HISS+SOC run on AgClBr₂ (space group C2/m, monoclinic) finished: calculated band gap E_g = 1.71 eV
LDA run on InBi₃Sb₂Te₉, neutral Va_Te (site 2 of 9) in a sheet, relative to the pure elements, supercell of 30 atoms (remark: doubtful: it includes the strain energy of another functional's geometry) finished: defect formation enthalpy ΔH_f = 1.48 eV
SevenNet-0 (machine-learned potential) run on Ru₅Rh₃ (space group P2/m, monoclinic) finished: polycrystalline shear modulus in the Voigt-Reuss-Hill approximation = 38.13 GPa, isotropic Young's modulus in the Voigt–Reuss–Hill (VRH) scheme = 109.3 GPa, highest Γ-point phonon frequency of the simulation cell = 190.3 cm-1, Poisson's ratio ν_H in the Hill approximation = 0.433, polycrystalline longitudinal elastic wave velocity v_l = 5.193 km s⁻¹, transverse elastic wave velocity in the polycrystal = 1.780 km s⁻¹
r2SCAN run on Zr3Pd12In (space group P4/mmm), Au substituting for Pd (site 3 of 5), 1 in 24 finished: a = 4.015 Å, c lattice constant = 15.94 Å, ⟨d⟩ from the doped site to its 12 NNs = 2.830 Å, change in cell volume per atom = 0.505 %
HISS run on Pd5AuAg2 (space group Pbam), neutral Au-on-Pd antisite (site 1 of 3), 32-atom cell finished: electronic DOS in a window of about ±0.4 eV centered on the Fermi energy = 0.500 states/eV per atom
PBEsol run on RhKTe₂(101̄0) surface (space group P3̄m1, trigonal), 7.1 Å thick film finished: E_vac − E_F = 4.14 eV
vdW-DF-C09 run on V3PtN (space group C2/m), (100) surface, 13.2 Å film finished: calculated band gap E_g = 0.00 eV
r2SCAN+SOC run on α-Pd₃Nb, Cd_Nb, sublattice concentration 1/9 (remark: doubtful: it includes the strain energy of another functional's geometry) finished: substitutional energy = 0.42 eV
HSE12s run on Y4HfN5 (space group I4/m), (110) surface, 21.3 Å film (remark: doubtful: it includes the strain energy of another functional's geometry) finished: γ_surf = 1.85 J m⁻²
MACE-MPA-0 (machine-learned potential) run on AuAg4Al (space group Cmmm), (010) surface, 12.5 Å film finished: γ_surf = 0.87 J m⁻²
r2SCAN+rVV10 run on NiTeO₂ (space group R3̄m, rhombohedral) finished: electronic DOS in a window of about ±0.4 eV centered on the Fermi energy = 0.267 states/eV per atom, largest local magnetic moment (spin contribution) = 1.625 μ_B
r2SCAN+rVV10 run on Ag₂CoSc₆ (space group Amm2, orthorhombic), neutral Va_Sc (site 4 of 4), relative to the pure elements, supercell of 27 atoms finished: defect formation enthalpy ΔH_f = 1.74 eV
PET-OMAD-S (machine-learned potential) run on Al₂In₄P₂Sb₃As (space group Pm, monoclinic) finished: bulk modulus B = 53 GPa
PBEsol run on Cr₂MnTeO₈ (space group Cmmm, orthorhombic), neutral Va_O (next to 1 Cr, 1 Mn and 1 Te), relative to the pure elements, supercell of 24 atoms (remark: not the ground state) finished: defect formation enthalpy ΔH_f = 2.56 eV
BEEF-vdW run on ZrNiGeAs (space group P4/nmm, tetragonal), Pt_Ni, sublattice concentration 1/8 (remark: doubtful: it includes the strain energy of another functional's geometry) finished: substitutional energy = 0.42 eV
r2SCAN+rVV10 run on molybdenum triselenide (space group Cmcm, orthorhombic) finished: a = 4.800 Å, b = 16.51 Å, c lattice constant = 4.889 Å, mass density = 5.707 g/cm^3, mean nearest-neighbour (NN) spacing = 2.387 Å, Mo–neighbour distance averaged over the 5 closest atoms = 2.469 Å
r2SCAN run on Zn₇Se₂Te₅ (space group Cm, monoclinic), Sb_Te (site 1 of 5), sublattice concentration 1/15 finished: substitutional energy = 1.66 eV
PBEsol run on Ti₂SrO₅ (space group C2, monoclinic), neutral Va_Ti (site 3 of 3), relative to the pure elements, supercell of 48 atoms finished: defect formation enthalpy ΔH_f = 14.03 eV
HSE06 run on GaFe₂Si (space group P4/mmm, tetragonal) (remark: doubtful: the run may have ended in a false, metastable or unconverged electronic or spin state) finished: largest local magnetic moment (spin contribution) = 0.038 μ_B
r2SCAN run on Ni₃Mg₂As (space group P6₃/mmc, hexagonal), Ag_Mg, sublattice concentration 1/12 finished: substitutional energy = 1.00 eV
PET-OMAD-S (machine-learned potential) run on Sn₃IrLa (space group I4mm, tetragonal) finished: formation enthalpy = -0.60 eV/atom
BEEF-vdW run on lanthanum polonide (space group Fm3̄m, cubic), neutral Poᵢ, 32 atoms/cell finished: electronic DOS in a window of about ±0.4 eV centered on the Fermi energy = 0.984 states/eV per atom
r2SCAN run on Ca₃ScNBi₂ (space group Immm, orthorhombic) finished: a = 4.549 Å, b = 4.775 Å, c lattice constant = 16.23 Å, mass density = 5.625 g/cm^3, mean nearest-neighbour (NN) spacing = 2.640 Å, Bi–neighbour distance averaged over the 9 closest atoms = 3.279 Å
HSE06 run on Sc₈Se₃S₄ (space group C2/m, monoclinic), N_S (site 3 of 3), sublattice concentration 1/8 finished: electronic DOS in a window of about ±0.4 eV centered on the Fermi energy = 0.355 states/eV per atom